{"compound": "GaTaCo2", "space_group": "Fm-3m", "system": "transition: Curie", "method": "PBE linear response, mean field", "MFA Curie temperature from linear-response Jij [K]": 599}
{"compound": "RuCoP", "space_group": "Pnma", "system": "transition: Curie", "method": "r2SCAN linear response", "MFA Curie temperature from linear-response Jij [K]": 669, "θCW (linear response) [K]": 669, "magnon band width W_mag (linear-response method) [meV]": 319, "spin stiffness D from linear-response theory [meV Å²]": 520}
{"compound": "RuCoFeGe", "space_group": "F-43m", "system": "transition: Curie", "method": "r2SCAN linear response", "MFA Curie temperature from linear-response Jij [K]": 1558, "θCW (linear response) [K]": 1199, "magnon band width W_mag (linear-response method) [meV]": 708, "spin stiffness D from linear-response theory [meV Å²]": 662}
{"compound": "NiAs-type manganese bismuth", "system": "transition: Curie", "method": "r2SCAN linear response, mean field", "MFA Curie temperature from linear-response Jij [K]": 756}